Computed values

Calculations on gaseous SeMePh (name: methyl(phenyl)selenium) with binary-encounter-Bethe (BEB) theory on G0W0 levels//ωB97X-D3(BJ) (remark: this method missed its lab check) yield a σ_max (total electron-impact ionization) of 21.9 Å². Calculations on gaseous BCl2(NMe3) (name: dichloro(trimethylamine)boron) with binary-encounter-Bethe (BEB) theory on Hartree-Fock orbitals with an ωB97M-V threshold (remark: this method missed its lab check) yield a σ_max (total electron-impact ionization) of 18.6 Å².